{"compound": "WTa2Ge2Si4", "space_group": "C2, #5", "method": "PBE", "mean distance from the W site to its 14 nearest neighbours [Å]": 2.876}